| crystal | space group | method | result |
|---|---|---|---|
| ZnHfN2 | P3m1 | AMSET without the carriers' screening of phonons (r2SCAN's bands fitted to HSE06's, with spin-orbit coupling) | electron mobility at 600 K (AMSET) 9 cm² V⁻¹ s⁻¹; AMSET-calculated power factor (PF) at 600 K, maximised over electron concentration 25.3 μW/(cm K²); Seebeck coefficient calculated with AMSET at 600 K and an electron concentration of 10¹⁹ cm⁻³ -533 uV/K; zT_max (n-type, 600 K, assumed κ$_{lat}$) 0.99; electron drift mobility along the second-best axis at T = 600 K from AMSET 12 cm² V⁻¹ s⁻¹; 1/τ$_{POP}$ (electrons, pure crystal, 600 K) 189.6 per ps |
| tetragonal AgInTe$_2$ (silver indium telluride) | I-42d | AMSET without the carriers' screening of phonons (r2SCAN's bands fitted to HSE06's, with spin-orbit coupling) | electron mobility at 600 K (AMSET) 503 cm² V⁻¹ s⁻¹; Seebeck coefficient calculated with AMSET at 600 K and an electron concentration of 10¹⁹ cm⁻³ -114 uV/K; electron drift mobility along the second-best axis at T = 600 K from AMSET 492 cm² V⁻¹ s⁻¹; 1/τ$_{POP}$ (electrons, pure crystal, 600 K) 30.9 per ps; fraction of electron scattering due to polar phonons in the pure crystal at 600 K 93 %; n-type electrical conductivity from AMSET at a carrier density of 10¹⁹ cm⁻³ and T = 600 K 446 S/cm |
| tetragonal CuCd$_2$AlS$_4$ | I-4 | AMSET without the carriers' screening of phonons (r2SCAN's bands fitted to HSE06's, with spin-orbit coupling) | electron mobility at 600 K (AMSET) 75 cm² V⁻¹ s⁻¹; AMSET-calculated power factor (PF) at 600 K, maximised over electron concentration 3.9 μW/(cm K²); Seebeck coefficient calculated with AMSET at 600 K and an electron concentration of 10¹⁹ cm⁻³ -197 uV/K; zT_max (n-type, 600 K, assumed κ$_{lat}$) 0.20; electron drift mobility along the second-best axis at T = 600 K from AMSET 76 cm² V⁻¹ s⁻¹; 1/τ$_{POP}$ (electrons, pure crystal, 600 K) 96.7 per ps |
| tetragonal silicon disulfide | - | AMSET without the carriers' screening of phonons (r2SCAN's bands fitted to HSE06's, with spin-orbit coupling) | electron mobility at 600 K (AMSET) 26 cm² V⁻¹ s⁻¹; AMSET-calculated power factor (PF) at 600 K, maximised over electron concentration 14.1 μW/(cm K²); Seebeck coefficient calculated with AMSET at 600 K and an electron concentration of 10¹⁹ cm⁻³ -362 uV/K; zT_max (n-type, 600 K, assumed κ$_{lat}$) 0.48; electron drift mobility along the second-best axis at T = 600 K from AMSET 19 cm² V⁻¹ s⁻¹; 1/τ$_{POP}$ (electrons, pure crystal, 600 K) 112.0 per ps |
| chalcopyrite AgGaSe2 | I-42d | AMSET without the carriers' screening of phonons (r2SCAN's bands fitted to HSE06's, with spin-orbit coupling) | electron mobility at 600 K (AMSET) 217 cm² V⁻¹ s⁻¹; Seebeck coefficient calculated with AMSET at 600 K and an electron concentration of 10¹⁹ cm⁻³ -147 uV/K; electron drift mobility along the second-best axis at T = 600 K from AMSET 204 cm² V⁻¹ s⁻¹; 1/τ$_{POP}$ (electrons, pure crystal, 600 K) 52.9 per ps; fraction of electron scattering due to polar phonons in the pure crystal at 600 K 92 %; n-type electrical conductivity from AMSET at a carrier density of 10¹⁹ cm⁻³ and T = 600 K 245 S/cm |
| rhombohedral ordered Hg$_{0.2}$Cd$_{0.8}$Te | R3m | AMSET without the carriers' screening of phonons (r2SCAN's bands fitted to HSE06's, with spin-orbit coupling) | electron mobility at 600 K (AMSET) 324 cm² V⁻¹ s⁻¹; Seebeck coefficient calculated with AMSET at 600 K and an electron concentration of 10¹⁹ cm⁻³ -107 uV/K; electron drift mobility along the second-best axis at T = 600 K from AMSET 367 cm² V⁻¹ s⁻¹; 1/τ$_{POP}$ (electrons, pure crystal, 600 K) 52.0 per ps; fraction of electron scattering due to polar phonons in the pure crystal at 600 K 95 %; n-type electrical conductivity from AMSET at a carrier density of 10¹⁹ cm⁻³ and T = 600 K 315 S/cm |
| Ag2Al2Te3Se | C2 | AMSET without the carriers' screening of phonons (r2SCAN's bands fitted to HSE06's, with spin-orbit coupling) | electron mobility at 600 K (AMSET) 189 cm² V⁻¹ s⁻¹; AMSET-calculated power factor (PF) at 600 K, maximised over electron concentration 6.0 μW/(cm K²); Seebeck coefficient calculated with AMSET at 600 K and an electron concentration of 10¹⁹ cm⁻³ -171 uV/K; zT_max (n-type, 600 K, assumed κ$_{lat}$) 0.29; electron drift mobility along the second-best axis at T = 600 K from AMSET 186 cm² V⁻¹ s⁻¹; 1/τ$_{POP}$ (electrons, pure crystal, 600 K) 48.6 per ps |
| B1 yttrium nitride | - | AMSET without the carriers' screening of phonons (r2SCAN's bands fitted to HSE06's, with spin-orbit coupling) | electron mobility at 600 K (AMSET) 73 cm² V⁻¹ s⁻¹; AMSET-calculated power factor (PF) at 600 K, maximised over electron concentration 14.6 μW/(cm K²); Seebeck coefficient calculated with AMSET at 600 K and an electron concentration of 10¹⁹ cm⁻³ -286 uV/K; zT_max (n-type, 600 K, assumed κ$_{lat}$) 0.55; electron drift mobility along the second-best axis at T = 600 K from AMSET 73 cm² V⁻¹ s⁻¹; 1/τ$_{POP}$ (electrons, pure crystal, 600 K) 92.4 per ps |